Computed values

Silicon impurity atoms dissolved in Ni$_{2}$Al$_{3}$ (P$\bar{3}$m1, No. 164) (chemical potentials bounded by the elemental phases or spontaneous vacancy formation, competing compounds not considered) was studied in r2SCAN meta-GGA (remark: this method missed its lab check; this route is in doubt), where its Q (V_Ni mechanism, equilibrium, Ni-rich, from the most stable site) equals 7.60 eV and its Q (V_Ni mechanism, equilibrium, Al-rich, from the most stable site) equals 3.34 eV.

Within r2SCAN meta-GGA, zirconium impurity atoms dissolved in Ni$_{2}$Si (Pnma, No. 62) (chemical potentials bounded by the elemental phases or spontaneous vacancy formation, competing compounds not considered) (remark: this method missed its lab check; this route is in doubt) is found to have a Q (V_Ni mechanism, equilibrium, Ni-rich, from the most stable site) of 3.83 eV and a Q (V_Ni mechanism, equilibrium, Si-rich, from the most stable site) of 1.74 eV.